formula & symmetry & system & functional & remark & result \\
\hline
GeSi$_{3}$ & R3m & +1.6% biaxial strain in the (0001) plane & vdW-DF3-opt1 & - & strain energy E$_{s}$ 6.517 meV per atom; ⟨σ$_{∥}$⟩ (tension positive) 3.067 GPa \\
MoSi2-type AlAu$_{2}$ & I4/mmm & +1% biaxial strain in the (001) plane & EAM (force field) & - & strain energy E$_{s}$ 0.803 meV per atom; ⟨σ$_{∥}$⟩ (tension positive) 0.777 GPa \\
Ag2Al2STeSe2 & C2, No. 5 & biaxial ε∥ = -1%, (001) plane & r²SCAN & - & strain energy E$_{s}$ 1.074 meV per atom; ⟨σ$_{∥}$⟩ (tension positive) -0.689 GPa \\
Al$_{2}$NP & P3m1 & -1% biaxial strain in the (0001) plane & BLYP & - & strain energy E$_{s}$ 2.295 meV per atom; ⟨σ$_{∥}$⟩ (tension positive) -2.065 GPa \\
WIn$_{6}$O$_{12}$ & R$\bar{3}$ & -2.4% uniaxial strain along [0001] & SevenNet-0 (machine-learned potential) & - & strain energy E$_{s}$ 3.889 meV per atom; uniaxial stress (+ tensile, − compressive) -4.073 GPa \\
Pd$_{2}$Ta$_{3}$ & I4/mmm & -1% biaxial strain in the (001) plane & r²SCAN+SOC & doubtful & strain energy E$_{s}$ 2.967 meV per atom \\
ZnN$_{6}$ & P2$_{1}$/c & -1% biaxial strain in the (001) plane & r²SCAN+D3(BJ) & - & strain energy E$_{s}$ 0.402 meV per atom; ⟨σ$_{∥}$⟩ (tension positive) -0.464 GPa \\
rutile stannic oxide & - & +4.5% shear strain between [100] and [001] & PET-OMat-S+D3(BJ) (machine-learned potential) & - & strain energy E$_{s}$ 6.797 meV per atom; shear component of the stress tensor 3.884 GPa \\
Ca2AsPS6 & R3 & +1% biaxial strain in the (0001) plane & LDA & - & strain energy E$_{s}$ 1.344 meV per atom; ⟨σ$_{∥}$⟩ (tension positive) 0.931 GPa \\
magnesium tin nitride & I$\bar{4}$2d & +1% uniaxial strain along [100] & r²SCAN & - & strain energy E$_{s}$ 0.380 meV per atom; uniaxial stress (+ tensile, − compressive) 0.972 GPa \\
Ga4AlAs3Sb2 & R3m & +2.4% biaxial strain in the (10-10) plane, other dimensions held & HSE06 & - & strain energy E$_{s}$ 14.14 meV per atom; ⟨σ$_{∥}$⟩ (tension positive) 3.420 GPa \\
CuAl & P6/mmm & +2.4% uniaxial strain along [1-100], other dimensions held & r²SCAN+D4 & doubtful & strain energy E$_{s}$ 5.123 meV per atom \\